Computed values

amorphous silicon strontium boron oxynitride (Si$_{0.87}$Sr$_{0.07}$B$_{0.06}$O$_{1.312}$N$_{0.392}$) was studied in r2SCAN meta-GGA (remark: a learned potential made the glass), where its static dielectric constant equals 5.76.

amorphous Sn72Si28 oxide was studied in r2SCAN+rVV10 (remark: a learned potential made the glass), where its dens. equals 5.171 g/cc, its Young's modulus (Y) equals 93.8 GPa, its mean coordination of the cations equals 5.20, its mean bond distance equals 1.966 Å and its formation energy relative to the pure elements equals -2.02 eV/atom.

Within r2SCAN+rVV10, amorphous Ta31Ti27Zr27Y15 oxide (remark: a learned potential made the glass) is found to have a dens. of 6.003 g/cc, a Young's modulus (Y) of 117 GPa, a mean coordination of the cations of 6.16, a mean bond distance of 2.079 Å and a formation energy relative to the pure elements of -3.38 eV/atom.

Within r2SCAN+rVV10, amorphous Si57Ca22Al21 oxynitride with 21% N (remark: a learned potential made the glass) is found to have a dens. of 2.766 g/cc, a Young's modulus (Y) of 95.8 GPa, a mean coordination of the cations of 4.55, a mean bond distance of 1.924 Å and a formation energy relative to the pure elements of -2.70 eV/atom.

Within r2SCAN+rVV10, a-SnInO$_{x}$ (Sn:In = 72:28) (remark: a learned potential made the glass) is found to have a dens. of 6.695 g/cc, a Young's modulus (Y) of 121 GPa, a mean coordination of the cations of 5.90, a mean bond distance of 2.098 Å and a formation energy relative to the pure elements of -1.75 eV/atom.

a-Zn$_{0.6}$Al$_{0.4}$O$_{1.2}$ was studied in r2SCAN with HSE06's shift (remark: a learned potential made the glass), where its index of refraction at 633 nm equals 1.834.

Within r2SCAN meta-GGA, a-SnInGaO$_{x}$ (Sn:In:Ga = 69:22:9) (remark: a learned potential made the glass) is found to have a static dielectric constant of 15.4.

a-S$_{0.631}$As$_{0.24}$Se$_{0.129}$ was studied in a learned potential, where its dens. equals 2.873 g/cc, its number density n equals 35.74 atoms/nm³ and its MCN equals 2.238.

Within r2SCAN+rVV10, a-Te$_{0.61}$Ge$_{0.21}$Ga$_{0.18}$ (remark: a learned potential made the glass) is found to have a dens. of 5.323 g/cc, a Young's modulus (Y) of 24.1 GPa, an average coordination number Z of 2.98, a mean bond distance of 2.679 Å and a formation energy relative to the pure elements of -0.101 eV/atom.

amorphous silicon scandium oxynitride (Si$_{0.86}$Sc$_{0.14}$O$_{1.602}$N$_{0.218}$) was studied in a learned potential, where its dens. equals 2.484 g/cc, its number density n equals 71.35 atoms/nm³ and its average cation CN equals 4.158.

amorphous Hf50La50 oxynitride with 23% N was studied in r2SCAN meta-GGA (remark: a learned potential made the glass), where its static dielectric constant equals 23.0.

Within r2SCAN+rVV10, a-Ta$_{0.8}$Hf$_{0.14}$Al$_{0.06}$O$_{2.37}$ (remark: a learned potential made the glass) is found to have a dens. of 7.383 g/cc, a Young's modulus (Y) of 90.1 GPa, a mean coordination of the cations of 5.57, a mean bond distance of 1.965 Å and a formation energy relative to the pure elements of -3.11 eV/atom.

Within r2SCAN with HSE06's shift, amorphous Ge25Ga22Te53 (remark: a learned potential made the glass; this method failed a lab check: Tauc gap, between like materials) is found to have a theoretical optical band gap (Tauc) of 0.774 eV.

a-Si$_{0.63}$Zn$_{0.19}$Ti$_{0.18}$O$_{1.81}$ was studied in r2SCAN meta-GGA (remark: a learned potential made the glass), where its static dielectric constant equals 6.30.

amorphous aluminum boron silicon oxynitride (Al$_{0.45}$B$_{0.39}$Si$_{0.16}$O$_{0.694}$N$_{0.591}$) was studied in r2SCAN+rVV10 (remark: a learned potential made the glass), where its dens. equals 2.692 g/cc, its Young's modulus (Y) equals 141 GPa, its mean coordination of the cations equals 3.76, its mean bond distance equals 1.693 Å and its formation energy relative to the pure elements equals -2.02 eV/atom.

Within r2SCAN meta-GGA, amorphous Zn32Al31In28Sn9 oxide (remark: a learned potential made the glass) is found to have a static dielectric constant of 11.7.

Within a learned potential, a-Se$_{0.54}$Ge$_{0.31}$Ga$_{0.15}$ is found to have a dens. of 4.688 g/cc, a number density n of 37.33 atoms/nm³ and a MCN of 3.103.

amorphous In75Mg25 oxide was studied in r2SCAN+rVV10 (remark: a learned potential made the glass), where its dens. equals 6.176 g/cc, its Young's modulus (Y) equals 112 GPa, its mean coordination of the cations equals 5.35, its mean bond distance equals 2.128 Å and its formation energy relative to the pure elements equals -2.00 eV/atom.

Within r2SCAN meta-GGA, amorphous B60Mg22Si18 oxynitride with 20% N (remark: a learned potential made the glass) is found to have a static dielectric constant of 5.73.

amorphous Fe$_{0.79}$B$_{0.14}$Co$_{0.07}$ alloy was studied in r2SCAN meta-GGA (remark: a learned potential made the glass), where its dens. equals 7.521 g/cc, its average coordination number Z equals 12.3, its mean bond distance equals 2.509 Å and its formation energy relative to the pure elements equals 0.0537 eV/atom.

amorphous Si90H10 at 2.199 g/cm³ was studied in r2SCAN meta-GGA (remark: a learned potential made the glass), where its static dielectric constant equals 14.7.

Within r2SCAN with HSE06's shift, amorphous Bi52La48 oxide (remark: a learned potential made the glass) is found to have a theoretical optical band gap (Tauc) of 3.23 eV and an index of refraction at 633 nm of 2.227.

Within r2SCAN+rVV10, amorphous As36Te39Se25 (remark: a learned potential made the glass) is found to have a dens. of 5.111 g/cc, a Young's modulus (Y) of 18.5 GPa, an average coordination number Z of 2.40, a mean bond distance of 2.580 Å and a formation energy relative to the pure elements of 0.0582 eV/atom.

Within r2SCAN meta-GGA, amorphous Si25Se75 (remark: a learned potential made the glass) is found to have a static dielectric constant of 5.85.

amorphous Co$_{0.66}$B$_{0.24}$Si$_{0.1}$ alloy was studied in r2SCAN meta-GGA (remark: a learned potential made the glass), where its dens. equals 7.733 g/cc, its average coordination number Z equals 11.8, its mean bond distance equals 2.371 Å and its formation energy relative to the pure elements equals -0.0734 eV/atom.

Within r2SCAN meta-GGA, a-Si$_{0.71}$Ti$_{0.17}$Na$_{0.12}$O$_{1.82}$ (remark: a learned potential made the glass) is found to have a static dielectric constant of 5.54.

Within r2SCAN meta-GGA, amorphous silicon aluminum oxynitride (Si$_{0.84}$Al$_{0.16}$O$_{0.75}$N$_{0.78}$) (remark: a learned potential made the glass) is found to have a static dielectric constant of 6.77.

Within r2SCAN+rVV10, a-La$_{0.47}$Ti$_{0.3}$Hf$_{0.15}$Lu$_{0.08}$O$_{1.72}$ (remark: a learned potential made the glass) is found to have a dens. of 6.341 g/cc, a Young's modulus (Y) of 106 GPa, a mean coordination of the cations of 6.54, a mean bond distance of 2.287 Å and a formation energy relative to the pure elements of -3.66 eV/atom.

Within r2SCAN meta-GGA, a-InZnSnO$_{x}$ (In:Zn:Sn = 46:37:17) (remark: a learned potential made the glass) is found to have a static dielectric constant of 14.3.

Within r2SCAN with HSE06's shift, a-Si$_{0.54}$B$_{0.35}$Al$_{0.11}$O$_{1.77}$ (remark: a learned potential made the glass) is found to have a theoretical optical band gap (Tauc) of 7.61 eV and an index of refraction at 633 nm of 1.469.

a-S$_{0.66}$Ge$_{0.34}$ was studied in r2SCAN meta-GGA (remark: a learned potential made the glass), where its static dielectric constant equals 7.15.

Within r2SCAN+rVV10, a-Ti$_{0.83}$Zr$_{0.17}$O$_{x}$ (remark: a learned potential made the glass) is found to have a dens. of 4.314 g/cc, a Young's modulus (Y) of 131 GPa, a mean coordination of the cations of 5.90, a mean bond distance of 1.984 Å and a formation energy relative to the pure elements of -3.36 eV/atom.